crystal & symmetry & theory & shear modulus μ [GPa] & modulus of elasticity in tension [GPa] \\
\hline
RuPtP4 & P21 & r2SCAN+rVV10 & 125 & 308 \\
vanadium molybdenum nitride VMo$_3$N$_4$ & P-6m2, hexagonal & DFT (r2SCAN) & 209 & 527 \\